bare Ta(110), surface Ta atom (bonded to H and 10 Ta; level with the adsorbate-free surface's top heavy atom; one of 2 alike) beside reacted EtSH (split into C2H5S (on Ta) and H (on Ta)), coverage 0.81 per nm² by r2SCAN ΔSCF on r2SCAN+rVV10 geometries (remark: its lab check passed, but had no case like this; other products may be lower) → Ta 4f7/2 BE (vs. E_F, one-point calibration to experiment) 22.04 eV, Ta 4f7/2 chemical shift referenced to the substrate's own Ta 4f7/2 line 0.47 eV, initial-state contribution to the substrate-referenced tantalum 4f7/2 binding-energy shift 0.57 eV, core-hole screening contribution to the Ta 4f7/2 BE shift relative to the substrate signal -0.10 eV
bare cubic TaN(100), distorted, surface Ta atom (bonded to 5 N, and to C of the adsorbate; 0.6 Å below the adsorbate-free surface's top heavy atom; one of 3 alike) beside intact adsorbed aniline, coverage 0.65 per nm² by RPBE ΔSCF on r2SCAN+rVV10 geometries (remark: its lab check passed, but had no case like this; the thin slab distorts; the surface is metastable, as it has a lower form; the slab is probably too thin, so it may be 0.4 eV off; its calibration, in a metal, may not carry over) → Ta 4f7/2 BE (vs. E_F, one-point calibration to experiment) 23.73 eV
α-cristobalite SiO₂(101) slab with single (Q3) silanols at a coverage of 4.9 nm⁻², Ta atom (bonded to 5 Cl, and to O of the surface) of intact adsorbed TaCl5, at a coverage of 0.61/nm² by HSE06 ΔSCF on r2SCAN+rVV10 geometries (remark: its lab check passed, but had no case like this; its calibration, in a metal, may not carry over; less sure for a transition metal in a compound) → E_B(Ta 4f7/2) (adsorbate-free surface E_vac = 0, calibrated to one experimental line) 33.07 eV